Crystal; Space group; Case; Method; Remark; Result
Ir2Ga; P2/m; Co substituting for Ir (next to 6 Ga and 7 Ir), 1 in 16; r2SCAN meta-GGA; -; DOS near EF (about ±0.4 eV) 0.557 states/eV per atom
Au2GaMg(10-10) slab; P6_3/mmc; 3.8-Å-thick slab; DFT-LDA; doubtful: it includes the strain energy of another functional's geometry; surface energy γ 1.6 J/m²
CuGaSr2; R3m; -; HISS; -; theoretical E_gap 0.0 eV
IrRu2; P-3m1; -; GGA-PBEsol; -; volume 14 A^3/atom